Computed values

formula; symmetry; case; method; calculated band-gap energy [eV]
TaSn₂SSe₅; P3m1, trigonal; ε_biax = -2.25% in the (0001) plane; HSE06+D3(BJ); 0.0